First-principles data

r²SCAN+rVV10 gives 1L-WTeSe/1L-zirconium disulfide an adhesion energy of 15.9 meV/Å^2, a vertical distance between the layers of 3.36 Å and an interlayer dipole step of -0.146 eV. r²SCAN+rVV10 predicts that Mo0.5W0.5Se2 on WS2 has an adhesion energy of 17.6 meV/Å^2, a vertical distance between the layers of 3.48 Å and an interlayer dipole step of -0.0197 eV. r²SCAN+rVV10 predicts that 1L-tin selenide/1L-magnesium thioaluminate has an adhesion energy of 15.3 meV/Å^2, a vertical distance between the layers of 3.48 Å and an interlayer dipole step of 0.143 eV. r²SCAN+rVV10 predicts that 1L-titanium nitride bromide/1L-CdPSe3 has an adhesion energy of 11.3 meV/Å^2, a vertical distance between the layers of 3.53 Å and an interlayer dipole step of 0.00883 eV.